First-principles data

Within r2SCAN, LaRhGa3 (Cmcm) is found to have an energy width ΔE of the hyperbolic window of 0.00 eV and a mean imaginary dielectric constant ε₂ due to interband transitions at wavelengths of 800 to 2500 nm of 37.
the tantalum niobium carbide TaNb2C3 (C2/m, monoclinic) was studied in r2SCAN, where its energy width ΔE of the hyperbolic window equals 0.00 eV and its mean imaginary dielectric constant ε₂ due to interband transitions at wavelengths of 800 to 2500 nm equals 18.
Within r2SCAN+rVV10, intermetallic CuBi (Pmma, orthorhombic) is found to have an energy width ΔE of the hyperbolic window of 0.00 eV and a mean imaginary dielectric constant ε₂ due to interband transitions at wavelengths of 800 to 2500 nm of 31.
Within r2SCAN, intermetallic Ti9GaAl2 (P4/mmm, tetragonal) is found to have an energy width ΔE of the hyperbolic window of 0.00 eV and a mean imaginary dielectric constant ε₂ due to interband transitions at wavelengths of 800 to 2500 nm of 50.
intermetallic Sr2PtCuGa4 (Amm2, orthorhombic) was studied in r2SCAN, where its energy width ΔE of the hyperbolic window equals 0.00 eV and its mean imaginary dielectric constant ε₂ due to interband transitions at wavelengths of 800 to 2500 nm equals 34.
Y8Se3S4 (C2/m, monoclinic) was studied in r2SCAN, where its energy width ΔE of the hyperbolic window equals 0.00 eV and its mean imaginary dielectric constant ε₂ due to interband transitions at wavelengths of 800 to 2500 nm equals 35.
Within r2SCAN+rVV10, BaCaPdAl (R3m) is found to have an energy width ΔE of the hyperbolic window of 0.00 eV and a mean imaginary dielectric constant ε₂ due to interband transitions at wavelengths of 800 to 2500 nm of 32.
Within r2SCAN, intermetallic La2PdZn4Al3 (P-4m2, tetragonal) is found to have an energy width ΔE of the hyperbolic window of 0.00 eV and a mean imaginary dielectric constant ε₂ due to interband transitions at wavelengths of 800 to 2500 nm of 39.